First-principles data

r2SCAN meta-GGA run on hcp Ru(0001) / δ-Ni2Si(010) junction, lower crystal first, 11:2 ratio of surface cells, max. strain 1.8%, 1° between close-packed directions of adjacent crystals (remark: this method missed its lab check; an idealized interface) finished: Wad of the Ru/Ni2Si interface with Ru below = 4.29 J m⁻²